Simulation summary

crystal  space group  system  functional  remark  result
ScSeS  No. 12  (001) surface, 15.1 Å thick film  PET-OMAD-S (machine-learned potential)  -  surface energy 0.37 J/m^2
cadmium indium oxide CdIn₂O₄  No. 141  Mo substitutional on Cd (Mo_Cd), on 1 of 4 sublattice sites  DD-PBE0  doubtful: the moment doesn't fit the electron count, so bands are partly filled on this k-mesh  theoretical widest band gap in the vicinity of the Fermi level 1.820 eV; theoretical E_LUMO − E_HOMO 0.000 eV; total magnetization of the cell 2.5 Bohr magnetons; maximum atom-resolved spin moment 1.290 Bohr magnetons
Ba₂Sr₄Te₅S  No. 2  -  DFT-HSE06  -  theoretical band gap 2.44 eV
PdNiF6  R-3  (11-20) surface, 7.4 Å film  PBEsol+U  -  ionization energy 8.19 eV
Y-Ir-Pd compound Y₃Ir₂Pd  No. 12  Pt substitutional on Pd (Pt_Pd), on 1 of 4 sublattice sites  DFT-r2SCAN  -  density of states N(E) averaged over approximately EF ± 0.4 eV 0.415 states/eV per atom
MgMn2Rh3  P4/mmm  (101) surface, 11.4 Å film  MACE-MPA-0 (machine-learned potential)  -  surface energy 2.03 J/m^2
InGaAsSb  No. 17  neutral As monovacancy (V_As), 32-site supercell, all Δμ = 0 relative to the elemental phases  DFT-HSE06  doubtful: it includes the strain energy of another functional's geometry  E_f 2.86 eV
Ta3V3Rh2  R32  neutral Rh vacancy, 32-atom cell, from the pure elements  DFT-HSE06  doubtful: it includes the strain energy of another functional's geometry  E_f 5.80 eV